Simulation summary

According to DFT-HSE06, Rb2HfCl4Br2 [C2/m] (on the lattice of Cs2HfCl4Br2) has an average nearest-neighbor distance of 2.734 Å and a mean distance between the rubidium site and the 12 closest atoms of 3.848 Å.
At the DFT-HSE06 level, Sn4Hg2S3Te3 [Pm] (at 4 GPa) shows a computed band-gap energy of 0.76 eV.
At the PET-OMat-S (machine-learned potential) level, MnNi2Al4 [R-3m] shows a lowest q = 0 optical phonon frequency ν_opt (minus sign if imaginary) of 134.6 cm-1.
At the DFT-PBEsol level, Sc3C2 [R-3m] (at 5 GPa) shows an average volume per atom of 15.3 Å^3/atom.